First-principles data

Task: estimate the DFT (PBE) result for Sb at the Ge position (SbGe) (site 2 of 4) in Ti9WGe6 (Amm2) (sublattice concentration 1/12).
Answer: density of states within about 0.4 eV of the Fermi level 0.834 states/eV per atom

Task: estimate the DFT (PBE) result for TlGa3Al4 (R-3m).
Answer: density of states within about 0.4 eV of the Fermi level 0.419 states/eV per atom

Task: estimate the PBE+D3(BJ) result for neutral H at an interstitial site (H_i) in TaWMo2Se8 (P-6m2) (36-atom supercell).
Answer: density of states within about 0.4 eV of the Fermi level 0.301 states/eV per atom

Q: What does DFT (PBE) give for Ti at the Mn position (TiMn) (next to 8 Mn) in cubic Mn3Ga (Fm-3m) (sublattice concentration 1/24) (remark: not the ground state; doubtful)?
A: The density of states within about 0.4 eV of the Fermi level is 1.148 states/eV per atom, the spin polarisation near the Fermi level is -4.82 %, the net spin moment of the cell is 30.73 μB and the largest spin moment on one atom is 1.442 μB.

Task: estimate the DFT (PBEsol) result for Bi substituting for Ge in BeGeAs2 (R3m) (1 in 7).
Answer: density of states within about 0.4 eV of the Fermi level 0.126 states/eV per atom

Q: What does AM05 give for Ge at the As position (GeAs) in SrPtAs (P63/mmc) (sublattice concentration 1/8)?
A: The density of states within about 0.4 eV of the Fermi level is 0.532 states/eV per atom.

Q: What does DFT (PBE) give for neutral H at an interstitial site (H_i) in PtTe2 (P-3m1) (27-atom supercell)?
A: The density of states within about 0.4 eV of the Fermi level is 0.383 states/eV per atom.

Task: estimate the r2SCAN meta-GGA result for Ge substituting for C (site 1 of 4) in Ta5TiC6 (Cmmm) (16.7% Ge).
Answer: density of states within about 0.4 eV of the Fermi level 0.297 states/eV per atom